Computed values

GeSiO₄ (P-42₁m, tetragonal), (001) surface, thickness t = 16.7 Å
functional: DFT-PBEsol
EA: 5.44 eV

SnSSe (C2/m, monoclinic), two-dimensional crystal, N = 2 layers
functional: PBE+D3(BJ)
EA: 5.25 eV